Crystal & Case & Theory & Remark & Result \\
\hline
Ga-Zn-O in the amorphous phase (Ga:Zn at. ratio 5:1) & Ga atom (bonded to 4 O; 2.84 Å from the defect) at interstitial H (charge +1; as a hydroxyl; nearest metals Ga at 2.3 Å, Zn at 2.3 Å, Ga at 2.6 Å, Ga at 2.7 Å and Ga at 2.8 Å) & r2SCAN & such values missed their lab check; a learned potential made the glass; includes a lasting rearrangement of the glass & nuclear quadrupole coupling constant C_Q of ⁷¹Ga 21.7 MHz; asymmetry parameter of the nuclear quadrupole interaction 0.34 \\
reduced-density amorphous InGaZnO$_{4}$ (ρ = 5.24 g cm⁻³) & Ga atom (bonded to 4 O; 2.70 Å from the defect) at an O vacancy with one H 3.9 Å away (charge -1; as H on metal; the missing O was bonded to 2 In and 1 Ga; the metals nearest to the vacant site are In at 1.6 Å, In at 2.0 Å, In at 2.9 Å, In at 3.5 Å and Ga at 3.5 Å) & LAK on r2SCAN geometries & such values missed their lab check; a learned potential made the glass; metals trap two of the electrons, and in HSE06 such forms are almost never as stable as charge +1 & nuclear quadrupole coupling constant C_Q of ⁷¹Ga 8.9 MHz \\
Ga-Zn-O in the amorphous phase (Ga:Zn at. ratio 2:1) & Ga atom (bonded to 4 O; 3.17 Å from the defect) at an O vacancy holding one H (charge -1; as H on metal; the missing O was bonded to 2 Ga and 1 Zn; nearest metals Zn at 1.8 Å, Ga at 1.8 Å, Ga at 2.4 Å, Ga at 3.0 Å and Ga at 3.2 Å) & HSE06 on r2SCAN geometries & such values missed their lab check; a learned potential made the glass; it may ionize in a larger cell; metals trap two of the electrons & nuclear quadrupole coupling constant C_Q of ⁷¹Ga 15.9 MHz \\
In-Ga-O in the amorphous phase (In:Ga at. ratio 1:5) & Ga atom (bonded to 5 O at 1.85 to 1.99 Å), defect-free quenched configuration #8 & LAK on r2SCAN geometries & such values missed their lab check; a learned potential made the glass; the sign means little, as η is near 1 & nuclear quadrupole coupling constant C_Q of ⁷¹Ga -18.1 MHz \\
amorphous In-Ga oxide (In:Ga = 1:2) & Ga atom (bonded to 4 O; 3.83 Å from the defect) at an O vacancy holding one H (charge +1; as H on metal; the missing O was bonded to 1 In and 2 Ga; nearest metals Ga at 1.9 Å, In at 2.3 Å, Ga at 2.5 Å, Ga at 2.8 Å and Ga at 3.5 Å) & HSE06 on r2SCAN geometries & such values missed their lab check; a learned potential made the glass & nuclear quadrupole coupling constant C_Q of ⁷¹Ga 21.2 MHz \\
amorphous Ga-Zn oxide (Ga:Zn = 1:1) & Ga atom (bonded to 4 O; 3.84 Å from the defect) at an O vacancy holding one H (charge -1; as H on metal; the missing O was bonded to 1 Ga and 2 Zn; nearest metals Zn at 1.5 Å, Zn at 2.1 Å, Ga at 2.7 Å, Ga at 2.9 Å and Ga at 3.4 Å) & LAK on r2SCAN geometries & such values missed their lab check; a learned potential made the glass; metals trap two of the electrons & nuclear quadrupole coupling constant C_Q of ⁷¹Ga -17.6 MHz \\
amorphous In-Ga-Zn oxide (In:Ga:Zn = 2:3:1) & Ga atom (bonded to 4 O; 2.31 Å from the defect) at an O vacancy with one H 5.5 Å away (charge +1; as H on metal; the missing O was bonded to 1 In and 2 Ga; the metals nearest to the vacant site are Ga at 1.8 Å, Ga at 2.1 Å, In at 2.3 Å, Ga at 2.8 Å and Ga at 3.3 Å) & r2SCAN & such values missed their lab check; a learned potential made the glass & nuclear quadrupole coupling constant C_Q of ⁷¹Ga 13.7 MHz; asymmetry parameter of the nuclear quadrupole interaction 0.58 \\
Ga$_{2}$O$_{3}$ in the amorphous phase & Ga atom (bonded to 4 O at 1.80 to 1.86 Å), defect-free quenched configuration #5 & LAK on r2SCAN geometries & such values missed their lab check; a learned potential made the glass & nuclear quadrupole coupling constant C_Q of ⁷¹Ga 12.9 MHz \\
amorphous In-Ga-Zn-O (In:Ga:Zn = 1:4:1) & Ga atom (bonded to 5 O at 1.88 to 2.08 Å), defect-free quenched configuration #3 & LAK on r2SCAN geometries & such values missed their lab check; a learned potential made the glass & nuclear quadrupole coupling constant C_Q of ⁷¹Ga 13.2 MHz \\
In-Ga-O in the amorphous phase (In:Ga at. ratio 1:1) & Ga atom (bonded to 4 O; 3.97 Å from the defect) at an O vacancy (charge +2; the missing O was bonded to 2 In and 1 Ga; nearest metals In at 1.9 Å, In at 2.3 Å, Ga at 2.6 Å, Ga at 3.1 Å and In at 3.2 Å) & HSE06 on r2SCAN geometries & such values missed their lab check; a learned potential made the glass & nuclear quadrupole coupling constant C_Q of ⁷¹Ga 22.5 MHz \\
Ga-Zn-O in the amorphous phase (Ga:Zn at. ratio 1:2) & Ga atom (bonded to 4 O; 3.03 Å from the defect) at an O vacancy holding one H (charge -1; as H on metal; the missing O was bonded to 1 Ga and 3 Zn; nearest metals Ga at 1.7 Å, Zn at 1.9 Å, Zn at 2.1 Å, Zn at 2.3 Å and Ga at 3.5 Å) & LAK on r2SCAN geometries & such values missed their lab check; a learned potential made the glass; metals trap two of the electrons, and in HSE06 such forms are almost never as stable as charge +1 & nuclear quadrupole coupling constant C_Q of ⁷¹Ga -17.4 MHz \\
amorphous In-Ga oxide (In:Ga = 2:1) & Ga atom (bonded to 4 O; 3.09 Å from the defect) at interstitial H (charge +1; as a hydroxyl; nearest metals In at 2.5 Å, In at 2.7 Å, In at 2.7 Å, In at 2.8 Å and In at 2.9 Å) & r2SCAN & such values missed their lab check; a learned potential made the glass & nuclear quadrupole coupling constant C_Q of ⁷¹Ga 15.6 MHz; asymmetry parameter of the nuclear quadrupole interaction 0.58 \\
amorphous In-Ga-Zn oxide (In:Ga:Zn = 1:2:1) & Ga atom (bonded to 4 O at 1.78 to 1.87 Å), defect-free, quenched sample 5 & r2SCAN with semicore states & such values missed their lab check; a learned potential made the glass & nuclear quadrupole coupling constant C_Q of ⁷¹Ga 20.4 MHz \\
amorphous In-Ga-Zn-O (In:Ga:Zn = 10:1:1) & Ga atom (bonded to 4 O at 1.82 to 1.91 Å), defect-free quenched configuration #5 & r2SCAN with semicore states & such values missed their lab check; a learned potential made the glass & nuclear quadrupole coupling constant C_Q of ⁷¹Ga 20.3 MHz \\